DFT results

When the alpha-Zr (0001) surface (10.2-Å-thick slab) is calculated with LDA, the density of states within about 0.2 eV of the Fermi level is 1.534 states/eV per atom.

We ran PBE+D3 on CuSnO2 (space group P4mm) and found that its density of states within about 0.2 eV of the Fermi level is 0.474 states/eV per atom and its mean Fermi velocity is 3.123 10⁵ m/s.

When tetragonal Nb-Ni-Al compound NbNiAl2 (space group I-4m2) is calculated with PBE, the density of states within about 0.2 eV of the Fermi level is 0.869 states/eV per atom, the mean Fermi velocity is 2.859 10⁵ m/s, the shear modulus (Hill average) is 47.06 GPa, the Young's modulus (Hill average) is 127.0 GPa, the elastic constant C11 is 181.2 GPa and the elastic constant C12 is 147.1 GPa.

When the (110) surface of B2 PdCu (space group Pm-3m) (10.7 Å film) is calculated with WC (remark: doubtful), the density of states within about 0.2 eV of the Fermi level is 0.764 states/eV per atom.

When orthorhombic CoGePtSi (space group Pmn2_1) is calculated with r2SCAN, the density of states within about 0.2 eV of the Fermi level is 0.181 states/eV per atom.

We ran LDA on a sheet of TaSnS3Se (space group Pm) (1 layer) and found that its density of states within about 0.2 eV of the Fermi level is 0.373 states/eV per atom.

When the orthorhombic CuSe2 (100) surface (9.9-Å-thick slab) is calculated with LDA, the density of states within about 0.2 eV of the Fermi level is 0.572 states/eV per atom.

When the hexagonal ordered Sr0.5Ca0.5Mg2 (10-10) surface (space group P6_3mc) (11.0-Å-thick slab) is calculated with r2SCAN, the density of states within about 0.2 eV of the Fermi level is 0.807 states/eV per atom.

When rock-salt ZrN (space group Fm-3m) is calculated with PBEsol, the density of states within about 0.2 eV of the Fermi level is 0.326 states/eV per atom and the mean Fermi velocity is 10.37 10⁵ m/s.

When Mg3Au (space group P63/mmc) is calculated with PBEsol, the density of states within about 0.2 eV of the Fermi level is 0.309 states/eV per atom.

We ran PBEsol on the (100) surface of TaTiRu2 (space group Pmma) (8.8 Å film) and found that its density of states within about 0.2 eV of the Fermi level is 0.606 states/eV per atom.

When monoclinic Ti-Mo compound TiMo (space group C2/m) is calculated with PBE, the density of states within about 0.2 eV of the Fermi level is 1.348 states/eV per atom.

When monoclinic ordered Hf0.5Ti0.5N (space group C2/m) is calculated with r2SCAN, the density of states within about 0.2 eV of the Fermi level is 0.374 states/eV per atom.

We ran rev-vdW-DF2 on monoclinic scandium niobium selenide ScNbSe4 (space group P2/m) and found that its density of states within about 0.2 eV of the Fermi level is 0.210 states/eV per atom, its shear modulus (Hill average) is 23.70 GPa and its Young's modulus (Hill average) is 58.48 GPa.

When monoclinic Fe-Co-Ni compound FeCoNi (space group P2/m) is calculated with vdW-DF, the density of states within about 0.2 eV of the Fermi level is 0.823 states/eV per atom, the spin polarisation near the Fermi level is -63.70 % and the largest spin moment on one atom is 2.688 μB.

We ran PBE+D3(BJ) on a nanosheet of trigonal HfSTe (space group P3m1) (3 monolayers) and found that its density of states within about 0.2 eV of the Fermi level is 0.227 states/eV per atom.